beta-HfMo₂O₈ (#15), +1% biaxial strain in the (001) plane | GGA-PBEsol (remark: without LO-TO splitting) | highest optical phonon frequency at Γ: 1004 1/cm
rhombohedral CaCoCu₂ (#160) | HSE06 | mean atomic volume: 19.4 A^3/atom